At the evGW0 level, BiCd2BF4 in I-4 shows a calculated Eg of 2.01 eV.
At the HSE level, BaW6Br3Cl11 in R3 shows a calculated Eg of 4.37 eV.
At the HSE level, CaTeO4 in Pbcn shows a calculated Eg of 4.35 eV.
According to HSE, Zn2OSe in I-42d has a calculated Eg of 1.76 eV.
According to HSE, La6(B3O9)(BO3)3 in Pm has a calculated Eg of 6.33 eV.
According to HSE, MgCd5As4 in Pbca has a calculated Eg of 0.58 eV.
According to r2SCAN+rVV10, Cs4TlInSb4 in Pnma has a calculated Eg of 0.97 eV.
At the DD-r2SCANH with spin-orbit coupling level, Ga2MoO6 in P42/mnm shows a calculated Eg of 2.34 eV.